## zinc telluride, Sn atom occupying a Zn lattice site, neutral, Sn relaxed off the site, like an interstitial beside a vacancy
r²SCAN results
off-center displacement of Sn: 1.74 Å